Relaxed structures from a DFT study of these cases:
- B on Si's site with added H near the interface of SiO2 on Si(001) (model 2)
- B on Si's site near the interface of SiO2 on Si(001) (model 2)

They can include metastable forms and reference structures, such as a clean host or a free molecule. Learned potentials proposed many of the starting structures, and made any amorphous part.

A periodic cell (BH7O84Si166), relaxed in r2SCAN:
258
Lattice="12.1738 0 0 0 12.1738 0 0.0833 -0.0539 29.9199" pbc="T T T"
H 12.137 8.18 0.046
Si 9.071 6.941 0.184
Si 7.024 10.741 0.539
Si 4.125 5.255 0.663
O 7.861 7.925 0.657
Si 0.941 0.403 0.816
O 8.619 5.564 0.908
H 3.531 1.234 1.132
Si 10.066 3.004 1.085
O 3.906 6.809 1.056
Si 11.171 7.75 1.074
O 2.056 11.421 1.142
Si 4.918 1.76 1.221
Si 0.031 4.09 1.209
Si 10.914 11.639 1.257
Si 7.329 8.835 1.937
O 3.006 9.102 1.883
Si 6.155 0.052 2.213
Si 8.746 4.593 2.224
Si 1.145 2.333 2.293
Si 4.75 3.763 2.366
Si 12.067 6.066 2.45
Si 3.562 7.653 2.413
Si 9.932 1.148 2.481
Si 11.006 9.647 2.458
Si 2.526 10.564 2.455
Si 6.753 4.276 3.532
Si 5.604 8.002 3.512
Si 7.941 0.66 3.635
Si 9.046 9.186 3.618
Si 4.365 11.498 3.619
Si 2.97 3.007 3.677
Si 1.81 6.676 3.695
Si 10.288 5.461 3.813
Si 0.648 10.22 3.825
Si 11.66 1.813 3.873
Si 6.147 6.128 4.9
Si 3.693 1.167 4.977
Si 7.324 2.48 4.989
Si 2.408 4.842 5.049
Si 9.657 7.351 5.044
Si 4.957 9.717 5.022
Si 8.508 10.993 5.018
Si 0.065 12.106 5.128
Si 10.989 3.66 5.154
Si 1.241 8.429 5.166
Si 4.308 5.483 6.311
Si 1.911 0.564 6.42
Si 5.505 1.832 6.353
Si 9.13 3.038 6.423
Si 7.876 6.706 6.408
Si 11.521 7.889 6.434
Si 3.12 9.095 6.408
Si 6.725 10.361 6.412
Si 10.353 11.54 6.405
Si 0.635 4.274 6.485
Si 6.116 0.015 7.745
Si 4.902 3.663 7.72
Si 9.759 1.198 7.761
Si 1.271 2.402 7.772
Si 8.522 4.876 7.767
Si 12.166 6.092 7.821
Si 3.704 7.275 7.754
Si 7.305 8.533 7.778
Si 10.959 9.731 7.787
Si 2.502 10.923 7.781
Si 7.943 0.593 9.115
Si 11.606 1.782 9.12
Si 3.088 3.041 9.119
Si 6.71 4.254 9.129
Si 1.857 6.718 9.129
Si 5.491 7.92 9.144
Si 9.135 9.123 9.139
Si 0.64 10.337 9.126
Si 4.313 11.574 9.13
Si 10.342 5.463 9.156
Si 3.689 1.209 10.5
Si 7.311 2.397 10.472
Si 10.97 3.603 10.466
Si 2.47 4.877 10.465
Si 6.13 6.102 10.488
Si 9.758 7.315 10.501
Si 1.251 8.539 10.518
Si 4.897 9.761 10.506
Si 8.554 10.959 10.498
Si 0.04 12.142 10.522
Si 9.145 2.968 11.816
Si 0.627 4.252 11.793
Si 4.303 5.486 11.828
Si 1.88 0.573 11.886
Si 5.505 1.802 11.875
Si 7.945 6.73 11.867
Si 11.578 7.931 11.87
Si 3.07 9.188 11.882
Si 6.726 10.387 11.852
Si 10.384 11.517 11.89
Si 8.546 4.823 13.11
Si 9.727 1.156 13.231
Si 1.27 2.45 13.151
Si 4.931 3.663 13.193
Si 12.17 6.064 13.153
Si 3.718 7.335 13.158
Si 7.391 8.616 13.217
Si 11.006 9.721 13.325
Si 6.055 12.145 13.279
Si 2.456 10.953 13.36
Si 1.852 6.709 14.418
Si 11.62 1.809 14.468
Si 3.101 3.05 14.515
Si 6.779 4.274 14.539
Si 10.321 5.42 14.49
Si 5.557 7.988 14.501
Si 7.878 0.554 14.626
Si 9.167 9.174 14.715
Si 0.626 10.327 14.764
Si 4.287 11.523 14.768
Si 11.031 3.607 15.831
Si 2.613 4.969 15.763
Si 6.402 6.232 15.785
Si 7.404 2.47 15.917
Si 9.451 7.118 15.88
Si 12.155 0.119 15.996
Si 3.666 1.305 15.983
Si 1.204 8.336 15.984
Si 4.884 9.585 16.115
Si 8.505 11.004 16.156
O 7.912 6.666 16.432
Si 0.687 4.476 17.031
Si 4.332 6.016 17.055
Si 10.122 0.276 17.243
Si 5.519 2.081 17.247
Si 9.389 2.608 17.227
Si 11.536 7.281 17.154
Si 1.778 0.865 17.331
Si 3.265 8.208 17.29
Si 6.751 10.029 17.543
O 12.18 5.855 17.653
O 5.225 3.466 18.054
H 2.156 11.903 18.212
O 5.921 0.964 18.354
B 4.835 4.674 18.512
O 11.352 8.098 18.543
Si 1.318 2.853 18.588
O 9.193 3.337 18.715
O 2.99 8.537 18.883
Si 5.979 11.669 19.018
O 9.872 10.167 19.177
O 2.714 3.117 19.414
O 8.827 7.846 19.385
Si 7.297 8.465 19.356
Si 10.471 11.655 19.397
O 6.228 7.234 19.516
Si 10.231 8.648 19.543
O 4.502 11.338 19.611
O 0.08 2.775 19.656
O 4.977 4.954 19.839
O 12.032 11.645 19.883
H 2.745 3.752 20.135
Si 8.848 3.199 20.295
O 7.02 11.707 20.266
O 7.813 1.983 20.506
Si 2.908 8.305 20.482
O 9.612 0.103 20.627
Si 5.347 6.362 20.572
H 7.149 9.268 20.588
O 2.303 -0.026 20.809
O 8.16 4.514 20.949
O 3.978 7.158 20.935
O 1.399 7.93 20.924
Si 8.081 0.476 21.025
O 10.93 8.667 20.992
Si 3.641 11.233 20.97
Si 11.772 2.692 21.195
O 10.172 2.872 21.173
O 3.27 9.685 21.227
Si 0.729 12.07 21.192
Si 12.161 7.906 21.717
O 0.148 1.288 21.779
O 11.693 6.364 21.769
O 6.195 5.943 21.896
O 0.175 3.854 22.15
O 4.541 11.704 22.219
Si 7.268 4.778 22.289
O 0.636 10.949 22.325
H 7.925 0.343 22.476
O 6.55 3.392 22.753
Si 11.993 5.246 22.882
O 0.085 8.597 23.19
O 8.188 5.235 23.552
Si 12.195 10.173 23.582
O 4.914 1.563 23.75
O 1.114 5.743 23.691
Si 4.564 -0.008 23.761
O 10.686 10.724 23.798
O 10.775 5.207 23.923
Si 6.068 2.622 24.098
O 3.105 11.882 24.402
Si 9.377 4.77 24.564
O 5.679 11.394 24.624
O 9.468 3.157 24.698
O 7.271 1.821 24.848
O 8.175 10.62 24.763
O 6.28 8.872 24.941
O 0.937 10.451 24.896
O 3.2 5.216 25.008
O 5.577 6.341 24.954
Si 9.692 11.081 25.025
O 5.447 3.733 25.08
O 9.624 0.525 25.219
Si 1.613 5.389 25.172
Si 6.694 10.381 25.342
Si 8.784 1.897 25.436
Si 4.707 5.089 25.498
Si 2.366 10.952 25.49
O 0.94 3.966 25.606
Si 6.025 7.592 25.875
O 3.305 9.693 25.879
O 9.193 5.462 26.024
O 1.237 6.618 26.165
O 10.272 10.176 26.232
O 2.909 2.448 26.489
O 7.373 7.245 26.696
O 0.445 1.546 26.819
Si 1.378 2.896 26.751
O 4.846 7.893 26.939
O 2.14 11.742 26.88
O 8.755 2.222 27.017
O 6.647 10.525 26.974
H 3.619 2.596 27.123
O 4.7 5.145 27.115
Si 8.271 6.018 27.239
Si 3.717 8.983 27.286
O 11.996 8.493 27.483
Si 1.068 7.418 27.567
Si 11.109 9.866 27.568
Si 0.893 0.218 27.669
O 7.29 4.806 27.714
O 11.993 11.199 27.845
O 2.405 8.279 27.914
O 5.43 2.903 28.066
O 1.196 3.671 28.141
Si 5.762 4.497 28.133
O 5.49 0.282 28.268
O 4.399 10.042 28.32
Si 5.816 10.854 28.357
O 9.282 0.145 28.492
Si 8.87 1.712 28.531
O 9.141 6.577 28.494
O 0.903 6.257 28.704
O 9.996 9.777 28.767
Si 5.857 1.666 29.038
O 1.273 0.729 29.162
O 7.451 1.807 29.294
Si 1.32 4.78 29.289
O 9.872 2.643 29.394
O 5.501 5.114 29.596
Si 9.388 11.089 29.586
O 2.885 4.747 29.761

A periodic cell (BH7O84Si166), relaxed in r2SCAN:
258
Lattice="12.1738 0 0 0 12.1738 0 0.0833 -0.0539 29.9199" pbc="T T T"
H 12.109 8.176 0.055
Si 9.05 6.948 0.214
Si 7.013 10.748 0.551
Si 4.09 5.254 0.671
O 7.838 7.936 0.671
Si 0.926 0.409 0.823
O 8.588 5.577 0.941
H 3.522 1.233 1.129
Si 10.045 3.008 1.098
O 3.865 6.807 1.064
Si 11.151 7.754 1.092
Si 4.907 1.763 1.225
Si 0.007 4.095 1.223
O 2.037 11.424 1.15
Si 10.898 11.644 1.261
O 2.982 9.103 1.893
Si 7.307 8.844 1.951
Si 6.14 0.057 2.223
Si 8.723 4.591 2.243
Si 1.124 2.337 2.301
Si 4.729 3.764 2.372
Si 3.535 7.653 2.421
Si 9.913 1.15 2.489
Si 12.045 6.068 2.466
Si 10.986 9.655 2.467
Si 2.506 10.567 2.462
Si 6.729 4.274 3.544
Si 5.581 8.002 3.517
Si 7.923 0.661 3.646
Si 9.026 9.188 3.628
Si 4.346 11.499 3.624
Si 2.95 3.006 3.683
Si 1.788 6.676 3.707
Si 10.267 5.458 3.828
Si 0.628 10.222 3.833
Si 11.64 1.813 3.881
Si 6.124 6.127 4.907
Si 3.672 1.166 4.983
Si 7.303 2.479 4.999
Si 4.934 9.716 5.025
Si 8.488 10.993 5.026
Si 2.386 4.839 5.056
Si 9.634 7.35 5.053
Si 0.043 12.107 5.135
Si 10.967 3.656 5.166
Si 1.217 8.43 5.173
Si 4.285 5.479 6.317
Si 1.89 0.563 6.425
Si 5.483 1.83 6.36
Si 9.108 3.035 6.435
Si 7.852 6.704 6.414
Si 11.497 7.887 6.44
Si 3.099 9.092 6.411
Si 6.701 10.36 6.415
Si 10.332 11.539 6.412
Si 0.614 4.271 6.494
Si 6.094 0.012 7.749
Si 4.88 3.659 7.726
Si 9.737 1.193 7.771
Si 1.248 2.399 7.779
Si 8.499 4.874 7.775
Si 12.141 6.091 7.827
Si 3.677 7.27 7.755
Si 7.277 8.531 7.779
Si 10.936 9.728 7.791
Si 2.482 10.919 7.781
Si 7.921 0.581 9.122
Si 11.584 1.777 9.127
Si 3.065 3.038 9.125
Si 6.687 4.249 9.136
Si 1.831 6.717 9.133
Si 5.463 7.914 9.142
Si 9.108 9.118 9.137
Si 0.622 10.33 9.123
Si 4.29 11.57 9.13
Si 10.319 5.463 9.165
Si 3.666 1.203 10.502
Si 7.291 2.388 10.476
Si 10.945 3.599 10.472
Si 2.44 4.875 10.466
Si 6.103 6.099 10.489
Si 9.729 7.318 10.506
Si 1.229 8.539 10.523
Si 4.867 9.754 10.499
Si 8.527 10.944 10.505
Si 12.199 12.132 10.518
Si 9.121 2.959 11.824
Si 0.6 4.251 11.799
Si 4.272 5.488 11.823
Si 6.694 10.354 11.85
Si 1.858 0.567 11.889
Si 5.486 1.789 11.874
Si 7.917 6.725 11.868
Si 11.549 7.94 11.871
Si 3.047 9.193 11.887
Si 10.372 11.496 11.88
Si 8.51 4.818 13.111
Si 12.129 6.07 13.144
Si 9.728 1.132 13.213
Si 1.247 2.442 13.152
Si 4.902 3.66 13.175
Si 3.69 7.339 13.155
Si 7.351 8.592 13.237
Si 10.99 9.723 13.345
Si 6.029 12.114 13.263
Si 2.432 10.956 13.375
Si 1.806 6.738 14.392
Si 11.603 1.795 14.475
Si 3.078 3.061 14.502
Si 6.732 4.275 14.53
Si 10.283 5.421 14.485
Si 5.519 7.949 14.531
Si 7.884 0.481 14.572
Si 9.142 9.155 14.718
Si 0.606 10.351 14.801
Si 4.276 11.511 14.777
Si 2.565 4.996 15.71
Si 7.403 2.408 15.793
Si 10.994 3.602 15.81
Si 6.333 6.194 15.853
Si 9.4 7.102 15.888
Si 3.654 1.317 15.973
Si 1.17 8.343 15.992
Si 12.163 0.16 16.057
Si 4.853 9.561 16.132
Si 8.502 10.981 16.164
O 7.867 6.64 16.454
Si 0.644 4.484 16.984
Si 4.234 5.94 17.129
Si 11.49 7.28 17.142
Si 5.584 1.975 17.169
Si 9.319 2.607 17.151
Si 10.097 0.289 17.274
Si 3.23 8.167 17.304
Si 1.812 0.943 17.39
Si 6.748 9.979 17.54
O 12.13 5.849 17.615
O 5.474 3.463 18.022
H 2.209 11.973 18.25
O 5.97 0.909 18.326
H 6.331 3.768 18.356
Si 1.655 3.082 18.531
O 8.913 3.412 18.564
O 11.321 8.053 18.554
B 4.244 4.495 18.693
O 3.17 3.603 18.794
O 2.984 8.53 18.895
Si 6.036 11.624 19.03
O 9.911 10.158 19.151
Si 7.248 8.386 19.342
O 6.244 7.093 19.428
O 8.808 7.86 19.447
Si 10.504 11.64 19.421
Si 10.228 8.64 19.561
O 4.567 11.32 19.647
O 12.086 11.646 19.839
O 4.857 4.875 19.895
O 0.875 3.116 19.96
Si 8.971 3.198 20.18
O 7.104 11.711 20.252
O 8.008 1.959 20.538
Si 5.347 6.27 20.529
Si 2.939 8.281 20.495
O 10.499 2.871 20.569
H 6.978 9.173 20.568
O 9.694 0.004 20.725
O 2.356 12.134 20.805
O 4.05 7.171 20.93
O 1.432 7.894 20.945
O 8.367 4.453 21.013
O 10.96 8.669 20.993
Si 3.682 11.208 20.991
Si 8.168 0.439 21.058
Si 12.009 2.788 21.137
O 3.285 9.668 21.239
Si 0.774 12.079 21.156
O 0.206 1.318 21.69
Si 12.187 7.899 21.724
O 6.284 5.871 21.806
O 11.693 6.363 21.798
O 4.572 11.673 22.249
Si 7.353 4.736 22.269
O 0.634 10.983 22.308
O 12.122 3.814 22.361
H 7.937 0.32 22.5
O 6.622 3.35 22.714
Si 11.943 5.288 22.966
O 0.115 8.619 23.184
O 8.191 5.23 23.574
Si 12.206 10.196 23.566
O 4.958 1.56 23.742
O 1.114 5.754 23.71
Si 4.589 -0.005 23.781
O 10.69 10.727 23.79
O 10.755 5.369 24.04
Si 6.113 2.623 24.073
O 3.122 11.91 24.418
Si 9.373 4.808 24.611
O 9.518 3.191 24.702
O 5.688 11.401 24.668
O 7.316 1.843 24.844
O 8.187 10.65 24.783
O 5.58 6.362 24.943
O 0.942 10.49 24.881
O 5.484 3.754 25.029
O 3.214 5.206 24.994
O 6.308 8.88 24.969
Si 9.712 11.1 25.024
O 9.663 0.546 25.208
Si 1.63 5.391 25.182
Si 8.83 1.922 25.431
Si 6.714 10.39 25.372
Si 4.725 5.092 25.472
Si 2.367 10.976 25.493
O 0.948 3.973 25.616
Si 6.015 7.598 25.889
O 3.292 9.706 25.883
O 9.147 5.455 26.077
O 1.268 6.618 26.184
O 10.289 10.195 26.231
O 2.901 2.459 26.528
O 7.333 7.236 26.75
O 0.435 1.55 26.825
Si 1.365 2.902 26.767
O 4.816 7.895 26.93
O 2.138 11.755 26.888
O 8.79 2.237 27.014
O 6.666 10.527 27.005
O 4.714 5.14 27.09
H 3.608 2.611 27.165
Si 8.239 6.015 27.29
Si 3.702 8.994 27.288
O 11.989 8.493 27.485
Si 1.066 7.425 27.577
Si 11.11 9.872 27.573
Si 0.889 0.226 27.678
O 7.28 4.792 27.772
O 2.392 8.298 27.931
O 11.998 11.2 27.863
O 5.395 2.903 28.075
Si 5.739 4.495 28.143
O 1.15 3.677 28.153
O 5.479 0.282 28.275
O 4.397 10.044 28.322
Si 5.813 10.857 28.372
O 9.272 0.152 28.495
Si 8.868 1.722 28.528
O 9.124 6.582 28.528
O 0.89 6.268 28.717
O 9.987 9.784 28.764
Si 5.844 1.667 29.04
O 1.264 0.74 29.172
O 7.44 1.823 29.272
Si 1.289 4.784 29.299
O 9.861 2.647 29.407
O 5.459 5.122 29.596
Si 9.378 11.094 29.586
O 2.855 4.736 29.769

A periodic cell (BH7O84Si166), relaxed in r2SCAN:
258
Lattice="12.1738 0 0 0 12.1738 0 0.0833 -0.0539 29.9199" pbc="T T T"
H 12.112 8.186 0.054
Si 9.055 6.951 0.208
Si 7.023 10.752 0.553
Si 4.098 5.254 0.667
O 7.842 7.938 0.664
Si 0.93 0.415 0.822
O 8.593 5.578 0.931
H 3.525 1.235 1.119
Si 10.052 3.012 1.094
O 3.867 6.807 1.058
Si 11.154 7.758 1.09
O 2.04 11.428 1.143
Si 4.91 1.764 1.22
Si 0.014 4.099 1.222
Si 10.904 11.649 1.261
Si 7.312 8.844 1.947
O 2.984 9.106 1.885
Si 6.142 0.059 2.221
Si 8.727 4.595 2.236
Si 1.128 2.34 2.302
Si 4.733 3.764 2.369
Si 3.537 7.655 2.415
Si 9.915 1.154 2.486
Si 12.048 6.072 2.463
Si 10.988 9.658 2.465
Si 2.509 10.569 2.456
Si 6.733 4.277 3.539
Si 5.582 8.004 3.512
Si 7.925 0.666 3.643
Si 9.028 9.19 3.625
Si 4.347 11.501 3.62
Si 2.954 3.01 3.682
Si 1.792 6.68 3.704
Si 10.269 5.463 3.823
Si 0.631 10.225 3.829
Si 11.641 1.817 3.879
Si 6.125 6.13 4.902
Si 3.673 1.169 4.981
Si 7.304 2.483 4.997
Si 9.635 7.353 5.05
Si 4.935 9.718 5.022
Si 8.488 10.996 5.023
Si 2.388 4.843 5.054
Si 0.045 12.109 5.132
Si 10.967 3.66 5.162
Si 1.218 8.433 5.17
Si 4.286 5.482 6.314
Si 1.89 0.566 6.423
Si 5.483 1.833 6.357
Si 9.108 3.039 6.432
Si 7.853 6.706 6.41
Si 11.499 7.89 6.437
Si 3.099 9.096 6.409
Si 6.701 10.362 6.411
Si 10.333 11.542 6.408
Si 0.614 4.274 6.49
Si 6.093 0.014 7.745
Si 4.878 3.663 7.724
Si 9.737 1.197 7.766
Si 1.247 2.401 7.777
Si 8.497 4.878 7.773
Si 12.14 6.093 7.824
Si 3.677 7.274 7.753
Si 7.277 8.533 7.775
Si 10.935 9.73 7.787
Si 2.48 10.922 7.78
Si 7.921 0.586 9.115
Si 11.582 1.78 9.125
Si 3.064 3.04 9.124
Si 6.684 4.254 9.134
Si 1.83 6.718 9.129
Si 5.463 7.918 9.141
Si 9.108 9.12 9.132
Si 0.618 10.335 9.122
Si 4.29 11.572 9.127
Si 10.317 5.465 9.162
Si 3.666 1.204 10.499
Si 7.291 2.392 10.47
Si 10.944 3.603 10.472
Si 2.439 4.878 10.466
Si 6.096 6.103 10.49
Si 9.727 7.318 10.502
Si 1.224 8.54 10.516
Si 4.867 9.758 10.5
Si 8.526 10.947 10.495
Si 12.192 12.136 10.52
Si 9.118 2.962 11.821
Si 0.599 4.254 11.799
Si 4.267 5.489 11.83
Si 6.697 10.368 11.846
Si 1.858 0.568 11.883
Si 5.487 1.794 11.868
Si 7.913 6.728 11.865
Si 11.547 7.94 11.867
Si 3.041 9.191 11.878
Si 10.359 11.502 11.881
Si 1.255 2.446 13.145
Si 8.502 4.82 13.108
Si 12.126 6.073 13.148
Si 9.712 1.138 13.219
Si 4.906 3.657 13.176
Si 3.673 7.341 13.159
Si 7.347 8.6 13.226
Si 10.982 9.723 13.336
Si 6.034 12.127 13.263
Si 2.426 10.949 13.364
Si 1.796 6.736 14.415
Si 11.607 1.789 14.451
Si 3.091 3.04 14.505
Si 6.735 4.265 14.537
Si 10.275 5.42 14.48
Si 5.513 7.955 14.515
Si 7.862 0.529 14.602
Si 9.136 9.154 14.711
Si 0.596 10.347 14.791
Si 4.269 11.519 14.754
Si 2.582 4.981 15.705
Si 11.002 3.592 15.782
Si 6.313 6.194 15.822
Si 7.372 2.44 15.873
Si 9.382 7.099 15.886
Si 12.169 0.158 16.035
Si 3.68 1.297 15.976
Si 1.133 8.348 16.012
Si 4.82 9.566 16.098
Si 8.515 10.996 16.146
O 7.84 6.659 16.473
Si 0.661 4.449 16.955
Si 4.214 5.947 17.148
Si 9.347 2.618 17.155
Si 11.459 7.24 17.162
Si 10.109 0.306 17.25
Si 5.527 2.078 17.254
Si 3.212 8.17 17.277
Si 1.822 0.921 17.366
Si 6.712 10.042 17.491
O 12.144 5.816 17.571
O 5.293 3.488 18.008
H 2.204 11.944 18.227
O 5.948 0.956 18.367
Si 1.624 3.042 18.526
H 6.127 6.524 18.476
O 9.102 3.4 18.606
O 11.225 7.865 18.64
B 4.321 4.264 18.708
O 3.078 3.619 18.923
O 2.997 8.546 18.882
Si 6.021 11.663 19.021
O 10.064 10.153 19.055
O 6.28 6.976 19.346
Si 7.203 8.497 19.313
Si 10.556 11.662 19.384
O 8.735 8.024 19.604
Si 10.239 8.66 19.602
O 4.571 11.315 19.655
O 12.123 11.72 19.845
O 0.715 3.014 19.878
O 4.875 4.791 19.939
Si 8.972 3.173 20.204
O 7.122 11.655 20.223
O 7.992 1.927 20.495
Si 2.941 8.298 20.474
Si 5.281 6.16 20.592
H 6.619 9.029 20.561
O 9.696 12.129 20.685
O 2.383 -0.023 20.839
O 10.431 2.833 20.797
O 4.083 7.188 20.894
O 1.448 7.896 20.945
Si 8.177 0.412 21.021
O 8.329 4.446 20.988
O 10.986 8.722 21.022
Si 3.699 11.211 21.005
Si 11.994 2.767 21.182
O 3.3 9.666 21.241
Si 0.799 12.103 21.183
Si 12.205 7.92 21.737
O 0.243 1.323 21.774
O 6.301 5.904 21.817
O 11.695 6.39 21.802
O 0.067 3.854 22.334
Si 7.361 4.73 22.267
O 0.647 10.968 22.297
O 4.604 11.654 22.261
H 7.952 0.297 22.464
O 6.605 3.364 22.713
Si 11.976 5.305 22.956
O 0.145 8.625 23.202
O 8.207 5.225 23.561
Si 12.221 10.205 23.57
O 4.962 1.561 23.739
O 1.122 5.805 23.722
Si 4.605 -0.007 23.788
O 10.703 10.732 23.788
O 10.773 5.341 24.016
Si 6.112 2.626 24.075
O 3.137 11.91 24.418
Si 9.39 4.801 24.602
O 9.526 3.186 24.702
O 5.704 11.412 24.685
O 7.322 1.847 24.833
O 8.2 10.641 24.778
O 5.589 6.363 24.941
O 0.95 10.511 24.886
O 5.487 3.755 25.034
O 3.223 5.217 24.988
O 6.311 8.885 24.964
Si 9.722 11.098 25.023
O 9.665 0.544 25.209
Si 1.641 5.412 25.186
Si 8.833 1.92 25.43
Si 6.728 10.39 25.376
Si 4.731 5.096 25.476
Si 2.378 10.987 25.5
O 0.955 3.989 25.605
Si 6.023 7.601 25.885
O 3.295 9.712 25.891
O 9.16 5.461 26.063
O 1.289 6.628 26.2
O 10.302 10.193 26.227
O 2.909 2.487 26.52
O 7.346 7.241 26.739
O 0.445 1.564 26.819
Si 1.37 2.92 26.759
O 4.825 7.899 26.927
O 2.151 11.774 26.89
O 8.786 2.237 27.012
O 6.687 10.52 27.008
O 4.721 5.147 27.092
H 3.608 2.611 27.172
Si 8.251 6.019 27.28
Si 3.714 9.001 27.294
O 12.006 8.505 27.49
Si 1.081 7.436 27.592
Si 11.122 9.881 27.573
Si 0.896 0.24 27.676
O 7.288 4.798 27.759
O 2.409 8.307 27.946
O 12.006 11.213 27.854
O 5.407 2.907 28.072
O 1.147 3.695 28.143
Si 5.75 4.499 28.141
O 5.502 0.287 28.266
O 4.415 10.051 28.322
Si 5.832 10.86 28.374
O 9.276 0.157 28.493
Si 8.874 1.727 28.528
O 9.133 6.585 28.52
O 0.901 6.279 28.73
O 9.998 9.792 28.762
Si 5.855 1.671 29.039
O 1.266 0.753 29.171
O 7.449 1.833 29.278
Si 1.298 4.79 29.3
O 9.871 2.652 29.4
O 5.471 5.125 29.595
Si 9.386 11.1 29.586
O 2.867 4.732 29.759
